Simulation summary

DFT (PBEsol) gives TlCdInI5Br (P1) a m$_{e}$* of 0.70 m0.

DFT (PBEsol) predicts that ZrNiSi4 (R-3m) has a mean atomic volume of 15.4 Å3/atom.